Calculated properties

rev-vdW-DF2 run on bare rutile TiO2(110), ordered monolayer of the thiol C6H6S (R-SH → RS* + H*, R = phenyl, H* on a surface anion) (remark: this kind of calculation missed its lab check; sensitive to the slab's thickness; at one density or more, not every molecule is bonded to the surface; at one density or more, protons moved, so the layer isn't quite the equation's product) finished: surface coverage that minimizes the energy per molecule (out of 2.61, 3.49 and 5.23) = 2.61 molecules/nm²